{"formula": "Cs3NbSeTe3", "sg": "No. 160", "xc": "r²SCAN", "enthalpy of formation [eV/atom]": -1.12}
{"formula": "Cs2Ag2ThS4", "sg": "C2/m", "xc": "r²SCAN", "enthalpy of formation [eV/atom]": -1.41}